DFT results

Compound	Symmetry	Theory	Wavelength (dip in reflectance) [nm]	Reflectance (dip in reflectance) [%]
TaSnSb	Fddd, orthorhombic	r²SCAN	440	51
Y₈ZnP₃Te₄	R3̄m, rhombohedral	r²SCAN+rVV10	630	23